Computed values

| formula | method | remark | result |
|---|---|---|---|
| Pm-3m TbHg(110) on P63/mmc AuSn(0001) | r2SCAN+rVV10 | - | minimum distance across the interface d$_{min}$ 2.72 Å |
| Au/amorphous Al$_2$O$_3$ | r2SCAN with HSE06 band edges | a learned potential made the glass; doubtful | p-type barrier height 3.17 eV |
| monoclinic CuAl(001) grown on chalcopyrite CuAlTe$_2$(110), fit 2 | r2SCAN+rVV10 | this method failed a lab check: work of separation | work of separation W$_{sep}$ 1.32 J m⁻² |
| antifluorite Rh$_2$P(100) grown on cubic InAs(100) | r2SCAN+rVV10 | - | minimum distance across the interface d$_{min}$ 2.35 Å; interface dipole potential -0.913 eV |
| Fm-3m Co(111) on Im-3m Nb(110) | r2SCAN+rVV10 | - | work of separation W$_{sep}$ 4.80 J m⁻²; minimum distance across the interface d$_{min}$ 2.46 Å; contact potential difference 0.589 eV |
| Al(111)–1L-PdSe$_2$ interface | r2SCAN+rVV10 with HSE06 band edges | the sheet didn't stay whole; this method failed a lab check: a barrier's change between two contacts, against spectra | n-type barrier height 0.870 eV; p-type barrier height 1.37 eV |
| 2D heterostructure Ca(OH)$_2$/GaS | HSE06 with r2SCAN's spin-orbit shift | - | calculated energy gap of GaS 3.30 eV; calculated energy gap of Ca(OH)$_2$ 5.13 eV |
| triclinic Bi$_4$O$_7$(010) deposited on orthorhombic Ag$_3$PSe$_4$(010) | r2SCAN+rVV10 with HSE06 band edges | - | valence band step from Ag$_3$PSe$_4$ to Bi$_4$O$_7$ -0.875 eV; conduction band step from Ag$_3$PSe$_4$ to Bi$_4$O$_7$ -0.112 eV |